Crystal, System, Theory, Remark, Result
C vacancy near the interface of SiO2 on 4H-SiC(11-20), "at a depth of 2.2 Å in the 4H-SiC from interface 2, site bound to 4 Si", HISS, one site in one model; the defect moves or rebonds away from this site; the same calculation in HSE06 missed its lab check, thermodynamic charge-state transition energy (+2/+1) measured from the valence band top of 4H-SiC 0.26 eV; thermodynamic charge-state transition energy (+1/0) measured from the valence band top of 4H-SiC 2.06 eV
an O vacancy near the interface of Al2O3 on 4H-SiC(0001), "5.4 Å into the amorphous Al2O3 from interface 1, the Si face, (0001), of 4H-SiC against Al2O3, at a site bonded to 3 Al", TASK, one site in one model; one charge is only metastable; the same calculation in HSE06 missed its lab check, thermodynamic charge-state transition energy (+1/0) measured from the valence band top of 4H-SiC -0.61 eV